{"compound": "N vacancy near the interface of SiO2 on Si3N4 (model 2)", "system": "a-SiO2 side, 0.4 Å from interface 2, site with 3 Si nearest neighbors", "method": "HSE06", "remark": "one site in one model; a metastable level; the defect moves or rebonds away from this site; this method missed its lab check", "(0/-1) charge transition level above the VBM of amorphous Si3N4 [eV]": 1.94, "conduction band minimum of amorphous Si3N4 minus the (0/-1) charge transition level [eV]": 2.50, "(0/-1) charge transition level above the VBM of amorphous SiO2 [eV]": 4.57, "conduction band minimum of amorphous SiO2 minus the (0/-1) charge transition level [eV]": 2.90}